zinc-blende-type AlN alloyed with Ca and V at cation fractions of 8.33% and 4.17%, respectively (fully relaxed, single Al$_{42}$Ca$_{4}$V$_{2}$N$_{48}$ SQS) was studied in r2SCAN+rVV10, where its effective number of nearest neighbors of N equals 3.7 and its average bond length of N equals 1.897 Å.

zinc-blende-type AlN alloyed with Mg and Hf at cation fractions of 12.5% and 12.5%, respectively (fully relaxed, single Al$_{36}$Mg$_{6}$Hf$_{6}$N$_{48}$ SQS) was studied in r2SCAN+rVV10, where its effective number of nearest neighbors of N equals 3.9 and its average bond length of N equals 1.929 Å.

Within r2SCAN+rVV10, Mg-Si co-doped wurtzite AlN with 4.17% Mg and 4.17% Si on the cation sites (fully relaxed, single Al$_{44}$Mg$_{2}$Si$_{2}$N$_{48}$ SQS) is found to have an effective number of nearest neighbors of N of 3.9 and an average bond length of N of 1.885 Å.

Mg/Hf co-substituted AlN in the layered hexagonal phase, kept flat, with cation-site fractions of 16.7% and 16.7%, respectively (fully relaxed, single Al$_{32}$Mg$_{8}$Hf$_{8}$N$_{48}$ SQS) was studied in r2SCAN+rVV10, where its effective number of nearest neighbors of N equals 4.5 and its average bond length of N equals 2.003 Å.

B1-phase AlN with Zn occupying 12.5% and Mo occupying 4.17% of cation sites (fully relaxed, single Al$_{40}$Zn$_{6}$Mo$_{2}$N$_{48}$ SQS) was studied in r2SCAN+rVV10, where its effective number of nearest neighbors of N equals 5.8 and its average bond length of N equals 2.036 Å.

wurtzite AlN with Mg on 25% of the cation sites and Zr on 25% of the cation sites, with the dopants filling whole columns along c (stress-free, Al24Mg12Zr12N48 cell) was studied in r2SCAN+rVV10, where its effective number of nearest neighbors of N equals 3.8 and its average bond length of N equals 1.976 Å.

Within r2SCAN+rVV10, wurtzite AlN with Li on 12.5% of the cation sites and Si on 25% of the cation sites (stress-free, one quasi-random Al30Si12Li6N48 cell) is found to have an effective number of nearest neighbors of N of 3.7 and an average bond length of N of 1.847 Å.

Within r2SCAN+rVV10, layered hexagonal Al$_{0.67}$Sc$_{0.33}$N alloyed with Y (12.5% of the cation sublattice), flat layers imposed (fully relaxed, single Al$_{26}$Sc$_{16}$Y$_{6}$N$_{48}$ SQS) is found to have an effective number of nearest neighbors of N of 4.3 and an average bond length of N of 2.051 Å.

Within r2SCAN+rVV10, cubic rocksalt (B1) Al$_{0.67}$Sc$_{0.33}$N doped with silicon on 6.25% of the cation sites, charge-balanced by vacancies on 2.08% of the cation sites (fully relaxed, single Al$_{28}$Sc$_{16}$Si$_{3}$N$_{48}$ SQS) is found to have an effective number of nearest neighbors of N of 5.5 and an average bond length of N of 2.077 Å.

B1-phase AlN with Zn occupying 25% and Zr occupying 25% of cation sites (fully relaxed, single Al$_{24}$Zn$_{12}$Zr$_{12}$N$_{48}$ SQS) was studied in r2SCAN+rVV10, where its effective number of nearest neighbors of N equals 5.5 and its average bond length of N equals 2.115 Å.

Within r2SCAN+rVV10, rock salt Al0.75Sc0.25N with Be on 12.5% of the cation sites and compensating vacancies on 4.17% of the N sites (stress-free, one quasi-random Al30Sc12Be6N46 cell) is found to have an effective number of nearest neighbors of N of 5.0 and an average bond length of N of 2.005 Å.

Within r2SCAN+rVV10, Ca-Hf co-doped wurtzite GaN with 8.33% Ca and 8.33% Hf on the cation sites ((0001) film, biaxial strain ε = +2%, one quasi-random cation arrangement in a Ga$_{40}$Ca$_{4}$Hf$_{4}$N$_{48}$ cell) is found to have an effective number of nearest neighbors of N of 3.8 and an average bond length of N of 1.986 Å.

Within r2SCAN+rVV10, B1-phase AlN with Zn occupying 4.17% and Hf occupying 4.17% of cation sites (fully relaxed, single Al$_{44}$Zn$_{2}$Hf$_{2}$N$_{48}$ SQS) is found to have an effective number of nearest neighbors of N of 5.9 and an average bond length of N of 2.035 Å.

Within r2SCAN+rVV10, wurtzite Al0.67Sc0.33N with La on 8.33% of the cation sites ((0001) film at 0% biaxial strain, one quasi-random Al28Sc16La4N48 cell) is found to have an effective number of nearest neighbors of N of 3.6 and an average bond length of N of 1.971 Å.

rock salt Al0.67Sc0.33N with La on 2.08% of the cation sites (stress-free, one quasi-random Al31Sc16LaN48 cell) was studied in r2SCAN+rVV10, where its effective number of nearest neighbors of N equals 5.6 and its average bond length of N equals 2.100 Å.

monoclinic (P21/c) Hf0.5Zr0.5O2 with N on 1.56% of the anion sites and F on 1.56% of the anion sites (fully relaxed, single Hf$_{16}$Zr$_{16}$O$_{62}$NF SQS) was studied in r2SCAN+rVV10, where its effective number of nearest neighbors of N equals 3.9, its average bond length of N equals 2.119 Å, its effective number of nearest neighbors of F equals 2.9 and its average bond length of F equals 2.214 Å.

wurtzite GaN with Mg on 8.33% of the cation sites and Hf on 8.33% of the cation sites ((0001) film at +2% biaxial strain, one quasi-random Ga40Mg4Hf4N48 cell) was studied in r2SCAN+rVV10, where its effective number of nearest neighbors of N equals 3.9 and its average bond length of N equals 1.983 Å.

Zn-Si co-doped wurtzite AlN with 16.7% Zn and 16.7% Si on the cation sites ((0001) film, biaxial strain ε = +2%, one quasi-random cation arrangement in an Al$_{32}$Zn$_{8}$Si$_{8}$N$_{48}$ cell) was studied in r2SCAN+rVV10, where its effective number of nearest neighbors of N equals 3.7 and its average bond length of N equals 1.883 Å.

Within r2SCAN+rVV10, layered hexagonal (held flat) Al0.75Sc0.25N with Ge on 12.5% of the cation sites and compensating vacancies on 4.17% of the cation sites (stress-free, one quasi-random Al28Sc12Ge6N48 cell) is found to have an effective number of nearest neighbors of N of 4.1 and an average bond length of N of 1.975 Å.

layered hexagonal (held flat) Al0.75Sc0.25N with Si on 6.25% of the cation sites and compensating vacancies on 2.08% of the cation sites (stress-free, one quasi-random Al32Sc12Si3N48 cell) was studied in r2SCAN+rVV10, where its effective number of nearest neighbors of N equals 4.3 and its average bond length of N equals 1.973 Å.

zinc-blende-type AlN alloyed with Ca and Hf at cation fractions of 4.17% and 4.17%, respectively (fully relaxed, single Al$_{44}$Ca$_{2}$Hf$_{2}$N$_{48}$ SQS) was studied in r2SCAN+rVV10, where its effective number of nearest neighbors of N equals 3.9 and its average bond length of N equals 1.904 Å.

Within r2SCAN+rVV10, rock salt Al0.75Sc0.25N with Y on 12.5% of the cation sites (stress-free, one quasi-random Al30Sc12Y6N48 cell) is found to have an effective number of nearest neighbors of N of 5.4 and an average bond length of N of 2.113 Å.

Within r2SCAN+rVV10, Zn/Si co-substituted AlN in the layered hexagonal phase, kept flat, with cation-site fractions of 8.33% and 8.33%, respectively (epitaxially strained to the (0001) plane of the wurtzite phase at -1% biaxial strain, single Al$_{40}$Zn$_{4}$Si$_{4}$N$_{48}$ SQS) is found to have an effective number of nearest neighbors of N of 3.3 and an average bond length of N of 1.792 Å.

cation-anion co-doped HfO$_{2}$ (V on 12.5% of metal sites, N on 6.25% of anion sites) in the antipolar orthorhombic Pbca phase (fully relaxed, single Hf$_{28}$V$_{4}$O$_{60}$N$_{4}$ SQS) was studied in r2SCAN+rVV10, where its effective number of nearest neighbors of N equals 1.0 and its average bond length of N equals 1.634 Å.

wurtzite GaN with Be on 12.5% of the cation sites and Ti on 12.5% of the cation sites (stress-free, one quasi-random Ga36Be6Ti6N48 cell) was studied in r2SCAN+rVV10, where its effective number of nearest neighbors of N equals 3.9 and its average bond length of N equals 1.920 Å.

Within r2SCAN+rVV10, Zn-Ta co-doped wurtzite AlN with 33.3% Zn and 16.7% Ta on the cation sites (fully relaxed, single Al$_{24}$Zn$_{16}$Ta$_{8}$N$_{48}$ SQS) is found to have an effective number of nearest neighbors of N of 3.8 and an average bond length of N of 1.940 Å.

Within r2SCAN+rVV10, layered hexagonal (held flat) AlN with Ca on 16.7% of the cation sites and Hf on 16.7% of the cation sites (stress-free, one quasi-random Al32Ca8Hf8N48 cell) is found to have an effective number of nearest neighbors of N of 4.1 and an average bond length of N of 2.017 Å.

Within r2SCAN+rVV10, Mg-Zr co-doped wurtzite AlN with 16.7% Mg and 16.7% Zr on the cation sites ((0001) film, biaxial strain ε = +2%, one quasi-random cation arrangement in an Al$_{32}$Mg$_{8}$Zr$_{8}$N$_{48}$ cell) is found to have an effective number of nearest neighbors of N of 3.8 and an average bond length of N of 1.959 Å.

rock salt AlN with Mg on 4.17% of the cation sites and Sn on 4.17% of the cation sites (stress-free, one quasi-random Al44Mg2Sn2N48 cell) was studied in r2SCAN+rVV10, where its effective number of nearest neighbors of N equals 5.9 and its average bond length of N equals 2.033 Å.

Mg-Zr co-doped wurtzite GaN with 8.33% Mg and 8.33% Zr on the cation sites ((0001) film, biaxial strain ε = 0%, one quasi-random cation arrangement in a Ga$_{40}$Mg$_{4}$Zr$_{4}$N$_{48}$ cell) was studied in r2SCAN+rVV10, where its effective number of nearest neighbors of N equals 3.9 and its average bond length of N equals 1.966 Å.

wurtzite GaN with Li on 8.33% of the cation sites and Ta on 8.33% of the cation sites (stress-free, one quasi-random Ga40Li4Ta4N48 cell) was studied in r2SCAN+rVV10, where its effective number of nearest neighbors of N equals 3.9 and its average bond length of N equals 1.951 Å.

Within r2SCAN+rVV10, Ca/Si co-substituted GaN in the layered hexagonal phase, kept flat, with cation-site fractions of 4.17% and 4.17%, respectively (fully relaxed, single Ga$_{44}$Ca$_{2}$Si$_{2}$N$_{48}$ SQS) is found to have an effective number of nearest neighbors of N of 3.6 and an average bond length of N of 1.945 Å.